orthorhombic Y3SbS (Cmcm), Mössbauer signal from 121Sb nuclei by r2SCAN+rVV10 -> (Vxx − Vyy)/Vzz at the Sb site 0.29
LaAu6Al3 (P1) by r2SCAN meta-GGA -> (Vxx − Vyy)/Vzz at the La site 0.15